DFT results

compound & case & functional & remark & result \\
\hline
an isolated pair of neutral N and Ne atoms & lowest electronic state found & scalar-relativistic r2SCAN & - & HOMO energy at 2.2 Å -8.42 eV; HOMO energy at 2.4 Å -8.65 eV; HOMO energy at 2.6 Å -8.78 eV \\
amorphous TiO2 surface with an OH density of 4.1 nm⁻² & reaction [C2H5O]* + MoCl5 → Cl* + [C2H5O]MoCl4 at a full inhibitor layer of ethanol (bound by EtOH + OH* → C2H5O* + H2O; 4.1 per nm²), less one molecule per cell,, 1.46 nm² cell & HSE06-D3(BJ)//r2SCAN+rVV10 & not checked against measurements; from a constrained structure, not a true saddle; one patch of a glass that a learned potential made; the products lie above the transition state & ΔE‡ relative to the separated reactants -1.08 eV \\